N dangling bond (backed by three Ga) near the interface of SiO2 on the polar faces of Al0.25Ga0.75N, 0.9 Å into the Al0.25Ga0.75N from interface 2, the N face, (000-1), of Al0.25Ga0.75N against SiO2, total charge 0, reaction: N-H + H′2 → N-H′ + HH′ / HSE06 + transition-state theory with a kT/h prefactor (remark: one path at one site in one model; not checked against measurements) / log10 of the zero-point-energy-corrected forward reaction frequency in Hz (s⁻¹) at 125 °C: -19.1 / log10 of the zero-point-energy-corrected forward reaction frequency in Hz (s⁻¹) at 400 °C: -5.8 / log10 of the ZPE-corrected reverse rate constant in s⁻¹ at 125 °C: -19.1 / log10 of the ZPE-corrected reverse rate constant in s⁻¹ at 400 °C: -5.8